## W2V2S5Te3 [P3m1]
PBEsol+DMFT results
computed energy gap: 0.00 eV

## Ag2 Co2 In3 Sb3 [P3m1]
HSEsol results
computed energy gap: 0.00 eV

## Sr2CrTaO6 [P4/mbm], spins ferromagnetic
TASK results
computed energy gap: 0.67 eV

## Ag1 C2 K1 [P42/mmc]
hybrid DFT (HSE06) results
computed energy gap: 3.12 eV

## Ga2 Mn2 Sm1 [I4/mmm]
HISS results
remark: not the ground state
computed energy gap: 0.00 eV

## C6H8B2O4 [P-1]
GW (G0W0@r2SCAN) results
computed energy gap: 5.79 eV

## Co1 W5 [Cmmm], -2.25% strain applied along the [100] axis
PBEsol+DMFT results
computed energy gap: 0.00 eV

## C1 Nb2 Se2 [R-3m], (0001)-plane biaxial strain: +2%
r2SCAN+D3(BJ) results
computed energy gap: 0.00 eV

## As1 Bi1 Tl2 [I-42d]
BEEF-vdW results
computed energy gap: 0.00 eV

## Br2 Cl1 Cs2 Hg2 I3 [Pm], -0.8% strain applied along the [001] axis
DFT (PBEsol) results
computed energy gap: 1.99 eV

## Cu2 Sn1 Te3 [Imm2], pressure: 2 GPa
v2-sregTM results
computed energy gap: 0.00 eV

## Cu1 Ti1 Zr2 [P4mm]
DFT (PBEsol) results
computed energy gap: 0.00 eV

## Al3 As7 Ga4 [R3], pressure: 6 GPa
B3LYP results
remark: doubtful: the result may owe much to the strain of another method's geometry
computed energy gap: 2.61 eV

## MgHg2ZnO4 [Pmm2], on the lattice of MgCd2ZnO4
HSE06+D3(BJ) results
computed energy gap: 0.00 eV

## wolframite-type ZnWO4, pressure: 20 GPa
DFT (r2SCAN) results
computed energy gap: 3.09 eV

## In1 Pd2 Ta1 [P4/mmm], constrained to the ZrPd2In lattice
DFT (PBEsol) results
computed energy gap: 0.00 eV

## Cd3 Nb1 [Pm-3m]
hybrid DFT (HSE06) results
computed energy gap: 0.00 eV

## Fe5 Ge2 [Ibam]
hybrid DFT (HSE06) results
computed energy gap: 0.00 eV

## Al1 Ir4 Ti5 [P4/mmm]
AM05+SOC results
computed energy gap: 0.00 eV

## Mo1 Ni8 V1 [P4/m]
TM results
computed energy gap: 0.00 eV

## TiAuNiGa [F-43m], on the lattice of TiPdNiGa
hybrid DFT (HSE06) results
computed energy gap: 0.00 eV

## O6 Pb1 Sn1 Ti2 [Amm2], -0.5% strain applied along the [100] axis
hybrid DFT (HSE06) results
computed energy gap: 2.61 eV

## Co2 Ge2 U1 [I4/mmm], (001)-plane biaxial strain: +0.8%
hybrid DFT (HSE06) results
computed energy gap: 0.00 eV
expt.: unstrained Co2 Ge2 U1 (LT, ThCr2Si2 type, I4/mmm): band gap = 0 eV (a metal, no gap)

## As1 Cs1 K2 O4 [I-42m], -1% strain applied along the [110] axis
Hartree-Fock results
computed energy gap: 13.32 eV